With r2SCAN meta-GGA, we obtain for MgZnSiO4 in Imma (+1.2% [010] uniaxial strain) a maximum first-shell bond length around magnesium of 2.076 Å and a mean strain normal to the load axis of -0.339 %. With DFT (PBE), we obtain for Mg2Cd in Cmcm a maximum first-shell bond length around magnesium of 3.256 Å. Calculations on MgPtTiO4 in Imma (+1% [001] uniaxial strain) with DFT (PBEsol) yield a maximum first-shell bond length around magnesium of 2.071 Å and a mean strain normal to the load axis of -0.330 %. Calculations on MgMo4Al in C2/m (+1.2% biaxial strain in the (001) plane) with r2SCAN meta-GGA yield a maximum first-shell bond length around magnesium of 3.296 Å and an ε_zz (z normal to the (001) plane) of -1.130 %.